Computed values

a-InGaZnO (In:Ga:Zn = 1:4:1), Ga atom (neighbours O at 1.90, 1.90 and 1.91 Å; H at 1.56 Å; nearest metal Ga at 2.92 Å; 1.56 Å from the defect) at an O vacancy holding one H (charge -1; as H on metal; the missing O was bonded to 1 In and 2 Ga; nearest metals Ga at 1.4 Å, In at 1.9 Å, Ga at 2.1 Å, In at 3.4 Å and Ga at 3.5 Å)
functional: HSE06 on r2SCAN geometries
remark: such values missed their lab check; a learned potential made the glass; metals trap two of the electrons, and in HSE06 such forms are almost never as stable as charge +1
⁷¹Ga QCC (C_Q): 39.6 MHz
quadrupolar asymmetry: 0.55

antipolar orthorhombic (Pbca) HfO2 with Sm on 6.25% of the cation sites and compensating vacancies on 1.56% of the O sites, stress-free, one quasi-random Hf30Sm2O63 cell
functional: HSE06 on r2SCAN+rVV10 geometries
remark: not checked against measurements; 4f levels left out
energy of the highest filled state with respect to the polar Pca2_1 phase's, with the anions as the alignment reference: -0.11 eV
CBO with respect to the polar Pca21 phase, aligned at the anions: 0.60 eV